amorphous indium-gallium oxide (1:5 In:Ga), Ga atom (bonded to 4 O; 3.67 Å from the defect) at an O vacancy holding two H (charge +2; as one H on metal and a hydroxyl; the missing O was bonded to 1 In and 2 Ga; nearest metals Ga at 1.8 Å, Ga at 1.9 Å, In at 2.5 Å, Ga at 3.2 Å and Ga at 3.6 Å); LAK on r²SCAN geometries (remark: such values missed their lab check; a learned potential made the glass; the sign means little, as η is near 1); quadrupole coupling C_Q of ⁷¹Ga -11.1 MHz